Calculations on Ti11PbAl4O2 [Pm] (close pair) with HSE yield a calculated highest occupied to lowest unoccupied eigenvalue gap of 0.000 eV.

Calculations on S4Sn3Te4Ti [Cm, no. 8] with DFT-LDA yield a calculated highest occupied to lowest unoccupied eigenvalue gap of 0.000 eV.

With HSE03, we obtain for a Si_P center (site 2 of 2) in O8P2W [C2/m, no. 12] (1 in 8) a calculated highest occupied to lowest unoccupied eigenvalue gap of 1.994 eV, a net μ_spin per cell of 1 Bohr magnetons and a largest single-site spin moment (m_max) of 0.456 Bohr magnetons.

Calculations on Bi substituting for Cd in Mg2CdZnS4 [I-42m] (1 in 4) with N12 yield a calculated highest occupied to lowest unoccupied eigenvalue gap of 0.000 eV.

Calculations on a neutral Mo vacancy (next to 6 Te) in WMo3S4Te4 [P-6m2] (48-atom cell) with HSE (remark: doubtful: the moment doesn't fit the electron count, so bands are partly filled on this k-mesh) yield a calculated highest occupied to lowest unoccupied eigenvalue gap of 0.000 eV, a net μ_spin per cell of 1 Bohr magnetons and a largest single-site spin moment (m_max) of 0.287 Bohr magnetons.

With r²SCAN, we obtain for a Sn_As center (site 4 of 4) in ordered In0.875Ga0.125As [P2, no. 3] (1 in 16) a calculated highest occupied to lowest unoccupied eigenvalue gap of 0.000 eV.

Calculations on a V_Sr^× center in O4SrTe [I41/a, no. 88] (24-atom cell) with HSEsol yield a calculated highest occupied to lowest unoccupied eigenvalue gap of 0.000 eV, a net μ_spin per cell of 2 Bohr magnetons and a largest single-site spin moment (m_max) of 0.446 Bohr magnetons.

With DD-r2SCANH, we obtain for a V_Si^× center in Lu2O7Si2 [P21/c, no. 14] (44-atom cell) a calculated highest occupied to lowest unoccupied eigenvalue gap of 5.046 eV, a net μ_spin per cell of 4 Bohr magnetons and a largest single-site spin moment (m_max) of 0.778 Bohr magnetons.

Calculations on a N_O center in B2GaLuO6 [R-3, no. 148] (16.7% N) with r²SCAN yield a calculated highest occupied to lowest unoccupied eigenvalue gap of 1.593 eV.

With GGA-PBEsol, we obtain for a Rb_Ba center in AuBaSb [P63/mmc, no. 194] (1 in 8) a calculated highest occupied to lowest unoccupied eigenvalue gap of 0.000 eV.

With HSE, we obtain for In substituting for Sn (site 1 of 5) in Sn5Ge5Si6 [P1] (1 in 10) a calculated highest occupied to lowest unoccupied eigenvalue gap of 0.000 eV.

With GGA-PBEsol, we obtain for a Sc_Rh^× center (next to 8 Sc) in InRh5Sc4 [P4/mmm, no. 123] (40-atom cell) a calculated highest occupied to lowest unoccupied eigenvalue gap of 0.000 eV.